DFT results

Calculations on gaseous RhCl(NH2)⁺ (triplet, cation of: amidochlororhodium) with ωB97M-V//ωB97X-D3(BJ) yield a ΔEel(triplet → quintet) of 0.46 eV. Calculations on the gas-phase oxidative addition Ir(MeCp) + SiH2Cl2 → IrH(SiHCl2)(MeCp) with ωB97X-D3(BJ) yield an entropy of reaction at 298 K and 1 bar of -195.6 J/(mol K) and a zero-point vibrational energy contribution to the heat of reaction of 8.3 kJ mol⁻¹. Calculations on Si substituting for Ti at the coincidence interface of C54 TiSi2(001) with bcc Ta(110) (one antisite atom per 1.18 nm², matched at 6:15 surface cells, rotated by 10.7°, Ta strained by 1.6% and 0.2%, with a the shortest axis and c the longest) with r2SCAN (remark: not checked against measurements; an idealized interface, with no sites tried inside the Ta; the conductor would break within itself first) yield a free-surface segregation energy from a substitutional site in bulk TiSi2 (negative if bound) (antisite atom on the Ta fracture surface) of -4.37 eV. With r2SCAN, we obtain for B substituting for C at the (110) antiphase boundary in SiC (F-43m) (after sliding sideways from the ideal structure, charge -1) (remark: not checked against measurements; the reference site may not be converged) a ΔE_seg (site adjacent to the fault plane, nearest position, negative = segregation favored) of -1.122 eV. Calculations on an O atom (bonded to 1 In and 3 Zn; 3.43 Å from the defect) at interstitial H (charge -1; as H on metal; nearest metals Zn at 1.6 Å, Zn at 1.7 Å, Zn at 2.7 Å, Zn at 2.8 Å and In at 2.8 Å) in amorphous InZnO_x (In/Zn = 1/5) with HSE06 on r²SCAN geometries (remark: such values missed their lab check; a learned potential made the glass; usually not the lowest form at this charge) yield a NQCC C_Q for ¹⁷O of 3.08 MHz. Calculations on the loss of one H atom from adsorbed AlH2F to the Mo(110) surface, leaving AlHF* and H* with rev-vdW-DF2 (remark: this method puts whole depositions too far uphill) yield a reaction energy for separately adsorbed reactants and products of -0.12 eV. Calculations on a La dopant on a Zr site in ordered Hf0.5Zr0.5O2 (P-1) (an ordered alloy) with r²SCAN with HSE06 band edges (remark: this method missed its lab check) yield a highest stable charge q of 1 e and a lowest stable charge state q of -1 e. With harmonic transition-state theory on r²SCAN+rVV10//rev-vdW-DF2, we obtain for the reaction HCOOH* → HCO* + OH* on Ru(0001) precovered with 1.9 (EtCp) per nm² (1.59 nm² cell) (remark: the same calculation in rev-vdW-DF2 missed its lab check on clean surfaces' barriers; any barrier to entering the layer is left out) a log10 of the unblocked reaction probability per gas-surface encounter at 300 °C (no blocking by the layer) of 0.0. Calculations on an O atom (bonded to 2 Ga and 1 Zn; 3.70 Å from the defect) at interstitial H (charge -1; as H on metal; nearest metals Ga at 1.7 Å, Ga at 1.8 Å, Ga at 3.2 Å, Ga at 3.3 Å and Ga at 3.6 Å) in amorphous GaZnO_x (Ga/Zn = 2/1) with r2SCAN (remark: such values missed their lab check; a learned potential made the glass; usually not the lowest form at this charge; includes a lasting rearrangement of the glass) yield a NQCC C_Q for ¹⁷O of 5.07 MHz and an asymmetry parameter η of the electric field gradient tensor of 0.59. Calculations on a F interstitial paired with a S substitutional in diamond cubic Si (in its lowest form at each charge) with r2SCAN yield a P_min (q = +1, EF at VBM), lowest principal value of the elastic dipole tensor Pij (P > 0 for expansion) of 0.2 eV, an intermediate principal component of the defect elastic dipole in charge state +1, Fermi energy at the valence-band maximum, positive for a defect that expands the host of 0.2 eV and a maximum eigenvalue of the elastic dipole tensor Pij for q = +1 and EF = E_VBM (positive = expansive) of 20.6 eV. With DD-r²SCAN, we obtain for a H interstitial paired with a C dopant on a B site in c-BN (in its lowest form at each charge) (remark: not checked against measurements) a defect relaxation volume in charge state +1 at EF = E_VBM of 4.1 Å^3, a relaxation volume for q = +1, EF at the CBM of 4.7 Å^3, a slope of defect formation energy vs. (001) biaxial tensile strain, charge state +1, Fermi level at VBM of -166 meV/%, a minimum ∂E_form/∂ε over orientations, uniaxial tension along [110] with lateral relaxation, charge state +1, Fermi level at Ev of -187 meV/% and an upper limit over orientations of the formation energy vs. tensile strain slope, uniaxial stress along [110], charge +1, Fermi energy at the valence band edge of 19 meV/%. Calculations on gaseous WS2 (name: tungsten disulfide) with ωB97M-V//ωB97X-D3(BJ) (remark: not checked against measurements) yield a first VDE of the corresponding monoanion of 3.08 eV. With PBEsol (partly with r²SCAN force constants) + T-matrix and Boltzmann transport, we obtain for a Cl dopant on an As site in cubic BAs (F-43m) (neutral, 2 unpaired electrons) (remark: the same calculation in r2SCAN missed its lab check; leaves out scattering by the defect's spin or reorientation; from a small supercell, whose images affect the defect strongly) a critical defect density nc for a 10% loss of lattice thermal conductivity (LTC) at 300 K of 6.1e+17 cm⁻³ and a critical defect density nc for a 50% loss of lattice thermal conductivity (LTC) at 300 K of 6.1e+18 cm⁻³. With rev-vdW-DF2, we obtain for the formation of Al(N(CH3)2)2* and Cl* from Al(N(CH3)2)2Cl* on the Al3Ti(110) slab terminated by Al atoms (remark: this method puts whole depositions too far uphill) a reaction energy for separately adsorbed reactants and products of 0.33 eV. Calculations on an O atom (bonded to 1 In and 2 Ga; 2.45 Å from the defect) at interstitial H (charge -1; as a hydroxyl; nearest metals In at 2.6 Å, Zn at 2.6 Å, Ga at 2.7 Å, Ga at 2.8 Å and In at 3.0 Å) in amorphous InGaZnO4 with HSE06 on r²SCAN geometries (remark: such values missed their lab check; a learned potential made the glass; metals trap two of the electrons, and in HSE06 such forms are almost never as stable as charge +1; includes a lasting rearrangement of the glass) yield a NQCC C_Q for ¹⁷O of 6.12 MHz. Calculations on the reaction SiH3CH3(g) → SiH2CH3* + H* (dissociative adsorption) at the two atoms of one dimer (bare Ge and bare Ge) on clean Ge(001)-2×1, strained by −3.0% in its plane (2.41 nm² cell) with rev-vdW-DF2//r²SCAN+rVV10 (remark: not checked against measurements) yield a pre-reaction adsorption energy, negative when bound of -0.39 eV and a product energy referenced to the separated reactants of -1.21 eV. Calculations on the band of the N-H stretch of weakly hydrogen-bonded NH2 bonded to Hf and Si (the lower in wavenumber of 2 such; one mode per cell) at the reacting site after the step N-HfCl3* + NH3 → N-HfCl2(NH2)* + HCl (earlier: HfCl4 binds at N-H and loses Cl as HCl) on β-Si3N4(0001) with 6.0 NH2 and 6.0 NH per nm² (1.5 nm² cell) with r²SCAN+rVV10 (remark: not checked against measurements; the product may have lower forms) yield an IR intensity per cell with the field normal to the surface of 33 km/mol. With HSE06 on r²SCAN geometries, we obtain for a Zn atom (bonded to 4 O at 1.97 to 2.11 Å) in a-In–Ga–Zn–O with cation ratio In:Ga:Zn = 2:1:1 (defect-free, quenched sample 3) (remark: such values missed their lab check; a learned potential made the glass) a ⁶⁷Zn C_Q of 13.5 MHz. Calculations on HCl-adsorbed hydroxylated m-HfO2 (001) surface, 7.6 bridging OH groups/nm² (coverage 0.95 per nm², reacted: split into Cl (on Hf) and H (on O), 1 Cl-H bond opened) with r²SCAN+rVV10 (remark: not checked against measurements; other products may be lower) yield a reactive chemisorption energy, gas-phase reference (negative = exothermic) of -1.60 eV. Calculations on ScPt2Si (Cmcm) (r2SCAN structure, axes a < c < b) with HSE06 yield a Sharvin conductance per unit area through the (111) plane of 0.422 ×10¹⁵ S/m². With CCSD(T)//ωB97X-D3(BJ), we obtain for the gas-phase dissociation AlCl(OiPr) → Al(OiPr) + Cl (remark: not checked against measurements) a 0 K bond dissociation energy of 2.93 eV. Calculations on the gas-phase ion-pair formation e⁻ + SiEtF → SiF⁻ + C2H5⁺ + e⁻ with B2GP-PLYP-D3(BJ)//ωB97X-D3(BJ) (remark: not checked against measurements) yield a thermodynamic threshold (T = 0 K) of 10.26 eV. Calculations on the gas-phase dissociative electron attachment e⁻ + BClI → BCl⁻ + I with ωB97M-V//ωB97X-D3(BJ) (remark: not checked against measurements) yield a thermodynamic threshold (T = 0 K) of 1.82 eV. Calculations on substitutional Zr on the Hf site in freestanding 1T-HfSe2 monolayer with rev-vdW-DF2 (remark: not checked against measurements) yield a formation energy when neutral (from hcp Zr and hcp Hf) of -0.07 eV.